First-principles data

Crystal & Symmetry & Case & Functional & Remark & Result \\
\hline
4H-silicon carbide & P6$_{3}$mc & O$_{C}$–Sc$_{Si}$, 4H polytype, charge 0, spin 1/2, on the hexagonal site of C and the quasi-cubic site of Si, about C1 symmetry, nucleus: Sc with 1 O at 2.05 Å and 3 C at 2.11 to 2.15 Å, part of the defect, 3.05 Å from the atom with the most spin & r²SCAN on HSE06 geometries & - & net spin on the atom (in its Voronoi cell) 0.093 electrons \\
Si2N2O & Cmc21 & C on N's site next to O on N's site, charge +1, spin 1/2, about C1 symmetry, nucleus: Si with 2 O at 1.59 to 1.78 Å, 1 N at 1.69 Å and 1 C at 1.79 Å, 1.79 Å from the atom with the most spin & PBEsol on HSE06 geometries & - & net spin on the atom (in its Voronoi cell) 0.019 electrons \\
wurtzite AlN & P63mc & O on N's site next to Zr on Al's site, charge 0, spin 1, about Cs symmetry, nucleus: Zr with 4 N at 2.10 to 2.69 Å and 1 O at 2.21 Å, part of the defect and with the most spin & r²SCAN on HSE06 geometries & the ground state is unsure & net spin on the atom (in its Voronoi cell) 1.028 electrons \\
rutile SnO2 & P42/mnm & Mn on Sn's site, charge 0, spin 3/2, about D2h symmetry, nucleus: Sn with 6 O at 2.05 to 2.09 Å, 3.67 Å from the atom with the most spin, mean of 4 alike & r²SCAN on HSE06 geometries & - & net spin on the atom (in its Voronoi cell) 0.001 electrons \\
diamond-cubic germanium & - & N$_{Ge}$–Vac$_{Ge}$, at the measured lattice, charge 0, spin 1/2, about Cs symmetry, nucleus: Ge with 4 Ge at 2.45 to 2.47 Å, 2.47 Å from the atom with the most spin, mean of 2 alike & DD-PBE0 on HSE06 geometries & probably depends on the cell's size; sensitive to the k-mesh & net spin on the atom (in its Voronoi cell) 0.042 electrons \\
monoclinic HfO2 & P21/c & Ca on Hf's site next to Ta on Hf's site, charge -2, spin 1/2, about C1 symmetry, nucleus: Hf with 7 O at 2.06 to 2.25 Å, 3.43 Å from the atom with the most spin & HSE06 & - & net spin on the atom (in its Voronoi cell) 0.010 electrons; net d spin on the atom (in its PAW sphere) 0.009 electrons \\
zinc-blende indium phosphide & F$\bar{4}$3m & O$_{P}$–Si$_{In}$, charge +1, spin 1/2, about Cs symmetry, nucleus: In with 4 P at 2.55 to 2.59 Å, 4.19 Å from the atom with the most spin, mean of 2 alike & r²SCAN on HSE06 geometries & this charge is never the stable one & net spin on the atom (in its Voronoi cell) 0.007 electrons \\
diamond cubic silicon & Fd$\bar{3}$m & Pt$_{Si}$–Zn$_{Si}$, charge -1, spin 1/2, about Cs symmetry, nucleus: Si with 3 Si at 2.33 to 2.35 Å and 1 Zn at 2.35 Å, 3.9 Å from the atom with the most spin & r²SCAN on HSE06 geometries & sensitive to the k-mesh & net spin on the atom (in its Voronoi cell) 0.057 electrons \\
HZO (HfZrO$_{4}$) & Pc & Si$_{Hf}$–Si$_{Hf}$, polar orthorhombic phase, Hf and Zr in alternate (001) planes, charge +1, spin 1/2, about C1 symmetry, nucleus: Si with 5 O at 1.68 to 1.81 Å, part of the defect, 1.81 Å from the atom with the most spin & PBEsol on HSE06 geometries & a lower, rearranged state exists & net spin on the atom (in its Voronoi cell) -0.010 electrons \\
wurtzite GaN & P63mc & Rh on Ga's site, charge 0, spin 1, about C3v symmetry, nucleus: Rh with 4 N at 1.99 to 2.07 Å, part of the defect and with the most spin & HSE06 & - & net spin on the atom (in its Voronoi cell) 1.290 electrons; net s spin on the atom (in its PAW sphere) 0.002 electrons; net p spin on the atom (in its PAW sphere) 0.051 electrons; net d spin on the atom (in its PAW sphere) 1.131 electrons; net f spin on the atom (in its PAW sphere) 0.001 electrons \\
hafnium silicate (HfSiO$_{4}$) & I4$_{1}$/amd & F$_{O}$–Vac$_{O}$, charge -2, spin 1/2, about Cs symmetry, nucleus: O with 1 Si at 1.62 Å and 2 Hf at 2.11 to 2.25 Å, 3.91 Å from the atom with the most spin, mean of 2 alike & r²SCAN on HSE06 geometries & - & net spin on the atom (in its Voronoi cell) 0.023 electrons \\
cubic yttrium oxide & - & Sb$_{Y}$ center, charge -3, spin 1/2, on the Y site with 6 O at a mean 2.28 Å, about C2 symmetry, nucleus: Sb with 2 O at 2.15 to 2.16 Å, part of the defect and with the most spin & HSE06 & this charge is never the stable one & net spin on the atom (in its Voronoi cell) 0.511 electrons; net s spin on the atom (in its PAW sphere) -0.003 electrons; net p spin on the atom (in its PAW sphere) 0.276 electrons; net d spin on the atom (in its PAW sphere) 0.010 electrons; net f spin on the atom (in its PAW sphere) 0.002 electrons \\